| formula | symmetry | case | method | remark | result |
|---|---|---|---|---|---|
| Ba$_4$Zn$_2$BiSb$_3$ | Cm | - | r²SCAN | - | conduction-band effective mass 0.16 m_e |
| AgCu$_2$PS$_4$ | Pmn2$_1$ | lead dopant on a silver site, 1-in-4 replacement | r²SCAN | - | cell parameter a 7.826 Å; lattice constant b 6.244 Å; cell length c 6.212 Å; average distance from the impurity site to the 4 nearest atoms 2.855 Å; relative variation of the volume per atom 2.742 % |
| Rb$_2$UO$_4$(100) slab | I4/mmm | slab thickness = 8.7 Å | r²SCAN | - | E$_{vac}$ − E$_{VBM}$ 3.80 eV |
| Zr$_6$N$_2$O(001) slab | Pnnm | slab thickness = 9.7 Å | vdW-DF2 | - | work function φ 3.49 eV |
| ordered Ga$_{0.5}$Al$_{0.5}$As$_{0.25}$Sb$_{0.75}$ | Pm | - | LMBJ | - | calculated max. energy gap near E$_F$ 1.008 eV; calculated highest occupied to lowest unoccupied eigenvalue gap 1.008 eV |
| MgAgSe$_2$O$_6$ | C2/m | bismuth dopant on a selenium site, 1-in-6 replacement | r²SCAN | - | cell parameter a 8.434 Å; lattice constant b 5.492 Å; cell length c 6.438 Å; average distance from the impurity site to the 3 nearest atoms 2.081 Å; relative variation of the volume per atom 1.373 % |
| LiMnAsO5 | P-1 | - | PBEsol | - | maximum site-projected spin moment 2.472 μ_B |
| Ca$_3$Pd$_2$As$_4$ | C2/m | - | optB88-vdW | doubtful: it includes the strain energy of another functional's geometry | formation energy from the elements -0.88 eV atom⁻¹ |
| ordered Ba$_{0.5}$Sr$_{0.5}$Te(110) slab | P4/mmm | slab thickness = 10.2 Å | MS0 | - | electron affinity χ 2.21 eV |
| AlNbCN(11$\bar{2}$0) slab | P3m1 | slab thickness = 8.1 Å | r²SCAN | - | surface energy per unit area 1.58 J m-2 |
| ilmenite-type ZnTiO$_3$ | R$\bar{3}$ | iridium dopant on a titanium site, 1-in-8 replacement | r²SCAN | - | substitution energy E$_{sub}$ 8.39 eV |
| Ir$_2$ZnAl | P4/mmm | - | r²SCAN | - | mean density of states in a window of roughly ±0.4 eV centred on E$_F$ 0.298 states/eV per atom; Hill-averaged shear modulus G$_H$ 120.6 GPa; Young's modulus E in the Hill approximation 309.8 GPa; single-crystal elastic constant C11 410.6 GPa; single-crystal elastic constant C12 135.9 GPa; single-crystal elastic constant C13 169.8 GPa |
| Cr$_2$PdTe$_6$ | P$\bar{3}$1m | sheet, 2-layer-thick film | r2SCAN+rVV10 | - | energy of cleavage 0.48 J m-2 |
| WIr$_2$Al$_8$(001) slab | Immm | slab thickness = 16.5 Å | r²SCAN | - | calculated bandgap energy 0.00 eV |
| VInO3 | R3c | - | AM05 | doubtful: it includes the strain energy of another functional's geometry | ΔE$_{mix}$ vs. R$\bar{3}$c In$_2$O$_3$ and R$\bar{3}$c V$_2$O$_3$ 71.94 meV atom⁻¹ |
| Hf$_2$ZrSn$_2$Se$_{10}$ | P$\bar{1}$ | bromine dopant on a selenium site (next to 1 Hf and 2 Sn), 1-in-20 replacement | rVV10 | - | mean density of states in a window of roughly ±0.4 eV centred on E$_F$ 0.250 states/eV per atom |
| AlBP2 | Pmn21 | (100) surface, 15.5 Å film | r²SCAN | - | surface energy per unit area 0.53 J m-2 |
| Fe$_7$Pt$_6$ | R$\bar{3}$m | - | r²SCAN | doubtful: it includes the strain energy of another functional's geometry | formation energy from the elements -0.18 eV atom⁻¹ |
| Sc$_2$Mn$_2$O$_7$ | Fd$\bar{3}$m | titanium dopant on a scandium site, 1-in-8 replacement | TM | doubtful: it includes the strain energy of another functional's geometry | substitution energy E$_{sub}$ 1.96 eV |
| Y4Au3Zn | P4/mmm | Sn substituting for Zn, 1 in 4 | HSE06 | - | substitution energy E$_{sub}$ -0.73 eV |
| SrMg$_9$Y$_2$ | R$\bar{3}$m | neutral missing yttrium atom, supercell of 48 atoms | r²SCAN | - | mean density of states in a window of roughly ±0.4 eV centred on E$_F$ 0.733 states/eV per atom |
| BaPdSi$_3$(100) slab | I4mm | slab thickness = 6.6 Å | LDA | - | work function φ 3.79 eV |
| BaN6 | P21/m | (010) surface, 10.8 Å film | LDA | - | E$_{vac}$ − E$_{VBM}$ 5.57 eV |
| Cs4RbCuSb2 | R-3m | - | PBEsol | - | volume per atom 42.0 Å³ per atom |